- manganese gallium oxide (MnGaO$_{3}$) in #63: r²SCAN+U shifted to the HSE06 gap direct-transition absorption onset at α = 1 × 10⁴ cm⁻¹ 3.31 eV, calculated onset energy in excess of the band gap E$_{g}$ 0.29 eV, direct-transition absorption onset at α = 10 × 10⁴ cm⁻¹ 4.44 eV, linear absorption coefficient (direct transitions, 589 nm) 0.00 per μm, photovoltaic efficiency limit of a 0.5 μm film from direct optical transitions 2.0 %
- tantalum molybdenum boride (TaMo$_{2}$B$_{4}$) in #71: r2SCAN optical dielectric constant (real part, 633 nm) -16, ε$_{2}$ at 633 nm 23
- Rb$_{2}$MnBrCl$_{5}$ in #107: r²SCAN+U+rVV10 shifted to the HSE06 gap calculated onset energy in excess of the band gap E$_{g}$ 0.22 eV, direct-transition absorption onset at α = 10 × 10⁴ cm⁻¹ 2.45 eV, linear absorption coefficient (direct transitions, 589 nm) 2.0 per μm, photovoltaic efficiency limit of a 0.5 μm film from direct optical transitions 20.7 %
- Na$_{2}$HAsO$_{4}$ in #4: r2SCAN electron effective mass m$_{e}$* at 3° to [101] 0.46 m_e, electron m* (∥ b) 0.51 m_e, electron effective mass m$_{e}$* at 3° to [10−1] 0.52 m_e
- Cs2Sc2HfSe6 in C2/m: r²SCAN+rVV10 hole mass along the a-axis 0.38 m_e, hole effective mass along the b axis 0.39 m_e, out-of-plane hole effective mass (⊥ ab) 26 m_e
- potassium sodium vanadium bromide (K$_{2}$NaVBr$_{6}$) in #225: HSE06 calculated bandgap energy 2.61 eV
- potassium nickel molybdenum oxide (K$_{2}$NiMo$_{2}$O$_{8}$) in #64: r²SCAN+U C$_{11}$ 83.8 GPa, C$_{12}$ 17.8 GPa, C$_{13}$ 39.4 GPa, C$_{22}$ 64.9 GPa, C$_{23}$ 20.7 GPa, C$_{33}$ 86.8 GPa
- CuIn4 in P4/mmm: r2SCAN (remark: metallic, and in good metals electrons carry most of the heat) Pugh's ratio B/G 2.99, compressional wave velocity 3.28 km s⁻¹, transverse sound velocity 1.58 km s⁻¹, average sound speed v$_{avg}$ 1.77 km s⁻¹, Debye temperature 183 K, minimum phonon thermal conductivity 0.43 W m⁻¹ K⁻¹